Calculated properties

* Li2Sn(OH)6·2H2O [No. 14], 300 K: r2SCAN+rVV10 lattice thermal conductivity 6.7 W/(m·K), lattice thermal conductivity κ_pure of isotopically pure material 6.8 W/(m·K), thermal diffusivity of the lattice 2.6 mm²/s, Cv-weighted anharmonic phonon linewidth as % of frequency 1.9
* Y2Mg2Co [C2/c]: r²SCAN average spin moment ms per Co site including the moments it induces 1.19 μB
* Zr2Co3Ni4 [Fmmm]: r2SCAN + spin-orbit coupling magnetocrystalline anisotropy coefficient 1.01 MJ/m³, anisotropy energy E_ani 0.24 meV per magnetic atom, anisotropy field Ba 5.7 T, magnetic hardness parameter √(K/(μ₀M_s²)) 2.54, theoretical (BH)_max 39 kJ/m³
* K2SeBr6 [P4/mnc], O on Br's site, site 4e at 0 0 0.24: HSE E(+1/−1) - E_VBM 0.79 eV, E_CBM - E(+1/−1) 1.68 eV
* YPtCu [No. 187]: r²SCAN Vzz(Pt) 17.7 ×10²¹ V/m², quadrupole asymmetry parameter for platinum 0.00
* Cmcm Ta3N5(110) on P-6c2 BaTiSi3O9(11-20): r2SCAN+rVV10 work of interfacial separation 1.35 J/m2, interfacial dipole energy -0.35 eV
* YIrGaAl4 [P4/mmm], 193Ir Mössbauer spectrum: r²SCAN electric quadrupole splitting at the iridium nucleus 1.12 mm/s, Vzz(Ir) 7.25 ×10²¹ V/m², quadrupole asymmetry parameter for iridium 0.00
* Ni2RuCu [No. 123]: r²SCAN Curie temperature TC 100 K, TCW 125 K
* Y4RhSn [C2/c]: r²SCAN density of states at the Fermi level 0.74 per eV per atom, band value of the electronic specific heat coefficient 10.50 mJ/(mol K²)
* anorpiment (As2S3), electron transport: HSE06 + spin-orbit coupling thermopower S with 1e+18 carriers/cm³ at 300 K -564 μV K⁻¹, thermopower S with 1e+21 carriers/cm³ at 300 K -43 μV K⁻¹
* Ni2RhPt8 [No. 12]: r2SCAN + spin-orbit coupling magnetocrystalline anisotropy coefficient 1.66 MJ/m³, anisotropy energy E_ani 0.55 meV per magnetic atom, anisotropy field Ba 11 T, magnetic hardness parameter √(K/(μ₀M_s²)) 3.71, theoretical (BH)_max 30 kJ/m³
* ZrTi2In4 [No. 139]: r2SCAN + spin-orbit coupling magnetocrystalline anisotropy coefficient 0.16 MJ/m³, anisotropy energy E_ani 0.074 meV per magnetic atom
* Y3Fe2CoNi6 [R-3m]: r²SCAN normalized first moment of the occupied Y 4d projected density of states about EF -2.57 eV, normalized first moment of the occupied Fe 3d projected density of states about EF -3.19 eV, normalized first moment of the occupied Co 3d projected density of states about EF -2.20 eV
* Y4ZnPTe2 [No. 10]: r2SCAN+rVV10 calculated band gap including spin-orbit coupling 0.00 eV
* Ag4Au2Ga [Cmmm]: r²SCAN Vzz(Au) -3.66 ×10²¹ V/m², quadrupole asymmetry parameter for gold 0.34, magnitude of CQ(Au) 48.4 MHz, highest NQR transition frequency for Au 24.7 MHz
* trigonal LaSc3(BO3)4, electron transport: HSE06 + spin-orbit coupling (remark: The electrons are so heavy that they may hop rather than move in bands, which the calculation assumes) maximum PF/τ at 300 K 14 ×10¹⁰ W/(m K² s), maximum PF/τ at 600 K 17 ×10¹⁰ W/(m K² s), maximum PF/τ at 900 K 17 ×10¹⁰ W/(m K² s)
* VMnAs [Pnma]: r2SCAN + spin-orbit coupling magnetocrystalline anisotropy coefficient 0.26 MJ/m³, anisotropy energy E_ani 0.035 meV per magnetic atom, anisotropy field Ba 2.4 T, magnetic hardness parameter √(K/(μ₀M_s²)) 2.15, theoretical (BH)_max 14 kJ/m³
* Zr2Pd3Au3 [R32]: r²SCAN Vzz(Au) -21.0 ×10²¹ V/m², quadrupole asymmetry parameter for gold 0.01, magnitude of CQ(Au) 278 MHz, highest NQR transition frequency for Au 139 MHz
* La8RuAu2 [No. 12], Au-197 Moessbauer spectrometry: r²SCAN electric quadrupole splitting at the gold nucleus 1.74 mm/s, Vzz(Au) 16.3 ×10²¹ V/m², quadrupole asymmetry parameter for gold 0.15
* ZrGeSeS3 [No. 36]: r2SCAN+rVV10 RMS atomic displacement (Zr, a axis, 298 K) 0.068 Å, root-mean-square displacement of zirconium atoms along b at 298 K 0.098 Å, root mean square atomic displacement (Zr, ∥ c, 298 K) 0.086 Å, RMS atomic displacement (Ge, a axis, 298 K) 0.086 Å, root-mean-square displacement of germanium atoms along b at 298 K 0.111 Å, root mean square atomic displacement (Ge, ∥ c, 298 K) 0.089 Å
* MgMnZn4 [F-43m]: r2SCAN + spin-orbit coupling magnetocrystalline anisotropy coefficient -0.16 MJ/m³, anisotropy energy E_ani -0.092 meV per magnetic atom
* Ni4Pd5Pt2 [No. 12]: r2SCAN + spin-orbit coupling magnetocrystalline anisotropy coefficient 1.73 MJ/m³, anisotropy energy E_ani 0.40 meV per magnetic atom, anisotropy field Ba 9.3 T, magnetic hardness parameter √(K/(μ₀M_s²)) 3.15, theoretical (BH)_max 44 kJ/m³
* γ-Ge3N4 [Fd-3m], Nd on Ge's site, site 8a at 0.12 0.12 0.12: r2SCAN with HSE06 band edges (remark: 4f levels left out) E(+3/−1) - E_VBM 0.71 eV, E_CBM - E(+3/−1) 2.73 eV
* MnIr4 [No. 87]: r²SCAN magnitude of CQ(Ir) 74.0 MHz, highest NQR transition frequency for Ir 38.7 MHz
* Ca2Au2Zn [No. 71]: r²SCAN Vzz(Au) 24.6 ×10²¹ V/m², quadrupole asymmetry parameter for gold 0.37
* Ti3Fe2Ni [No. 123]: r2SCAN + spin-orbit coupling iron orbital moment m_orb for S ∥ c 0.025 μB, orbital moment per Fe atom (M ∥ a) 0.025 μB
* InAlS3 [No. 36], valence-band holes: HSE06 + spin-orbit coupling maximum S²σ/τ at 300 K for abs(S) ≥ 100 μV/K 14 ×10¹⁰ W/(m K² s)
* zircon-type LuVO4 [No. 141], geometry: r2SCAN: G₀W₀@r2SCAN calculated smallest valence-to-conduction band separation at the same k-point 4.90 eV; vs experiment: band gap = 3.8 eV (single crystal)
* CaFeIrC2 [No. 8], Ir-193 Moessbauer spectrometry: r²SCAN electric quadrupole splitting at the iridium nucleus 3.53 mm/s, Vzz(Ir) 22.1 ×10²¹ V/m², quadrupole asymmetry parameter for iridium 0.46
* Ba3AgAl [No. 11]: r²SCAN ρλ product along the least favorable axis 88.8 ×10⁻¹⁶ Ω m²
* Mg2NbIr2 [No. 65], Ir-193 Moessbauer spectrometry: r²SCAN electric quadrupole splitting at the iridium nucleus 0.88 mm/s, Vzz(Ir) 5.52 ×10²¹ V/m², quadrupole asymmetry parameter for iridium 0.43
* La8CoIrAu2 [No. 10]: r²SCAN magnitude of CQ(Ir) 833 MHz, highest NQR transition frequency for Ir 434 MHz, Vzz(Au) -23.7 ×10²¹ V/m², quadrupole asymmetry parameter for gold 0.03, magnitude of CQ(Au) 314 MHz, highest NQR transition frequency for Au 157 MHz